DFT results

Compound, Space group, Case, Functional, Remark, net μ_spin per cell [Bohr magnetons], Maximum local spin moment [Bohr magnetons]
Li₄Ca₃Si₂N₆, "C2/m, #12", "point defect Nᵢ[0], 30-atom cell", r²SCAN, -, 1, 0.247
Li4OBr2, I4/mmm, "Mg substituting for Li (10-fold site), 1 in 36", PBEsol, "doubtful: the moment doesn't fit the electron count, so bands are partly filled on this k-mesh", 0.750, 0.051
Al₇P₄As₃, "Cm, #8", "point defect V_Al[0] (site 1 of 7), 42-atom cell", PBEsol, doubtful, 0.399, 0.102
rubidium nickel tribromide, "P6₃/mmc, #194", "point defect Fᵢ[0], 30-atom cell", r²SCAN+rVV10, not the ground state, 11, 1.526
rocksalt strontium oxide, -, "point defect Lu_Sr, 1 in 16", HSE06, doubtful, 0.000, 0.000
21R-silicon carbide, -, "point defect Mg_Si (site 3 of 7), 3.57% Mg", DD-RSH-CAM, "doubtful: the moment doesn't fit the electron count, so bands are partly filled on this k-mesh", 1, 0.157
y-yttrium pyrosilicate, -, "point defect Br_O (site 3 of 5), 1 in 28", rMS-RPBEl, -, 1, 0.144
MgScAlO₄, "Imma, #74", "point defect Fᵢ[0], 28-atom cell", LDA, -, 1, 0.299
AgIn₅S₄Se₄, "P4̄2m, #111", "point defect P_Se, 1 in 8", LDA, "doubtful: the k-mesh, or the interpolation on it, may be too coarse", 0.228, 0.082
NaAgGa₂S₄, "I4̄, #82", "point defect V_Ga[0] (site 2 of 2), 32-atom cell", r²SCAN+D3(BJ), -, 3, 0.233
chalcopyrite silver indium sulfide, -, "substitutional vanadium impurity at the Ag site, 25% V", r²SCAN, "doubtful: the moment doesn't fit the electron count, so bands are partly filled on this k-mesh", 3.625, 2.587
CsF₂, "I4/mmm, #139", "point defect V_F[0] (5-fold site), 30-atom cell", r²SCAN+D4, -, 1, 0.529
PbVO₃Cl, "Pnma, #62", "point defect Pbᵢ[0], 48-atom cell", PBEsol, -, 2, 0.401
TiGeO₄, "Pmmm, #47", "point defect N_O (next to 3 Ge), 6.25% N", r²SCAN, -, 1, 0.746
HfNbV2O8, Cm, "Sc substituting for V (6-fold site), 1 in 6", HSE03, -, 7, 1.403
manganese(II) nitride, "P4/mmm, #123", "point defect Cu_Mn (5-fold site), 1 in 24", HSE06, -, 4.885, 3.856